At the r2SCAN molecular dynamics level, the C knock-on in cubic SiC (silicon carbide) [#216] (184-atom cell, T = 0 K, struck atom bound to 4 Si atoms, initial momentum tilted about 3° from [110] and 33° from the direction of a bonding partner, C atom 3.1 Å forward along the recoil axis at a lateral offset of 0.2 Å) shows a peak kinetic energy of any non-PKA atom (11.9 eV recoil) of 2.3 eV, a peak kinetic energy of any non-PKA atom (14.3 eV recoil) of 2.7 eV, a peak kinetic energy of any non-PKA atom (17.2 eV recoil) of 3.1 eV, a peak kinetic energy of any non-PKA atom (20.6 eV recoil) of 3.6 eV, a peak kinetic energy of any non-PKA atom (22.6 eV recoil) of 4.5 eV and a peak kinetic energy of any non-PKA atom (24.8 eV recoil) of 4.1 eV.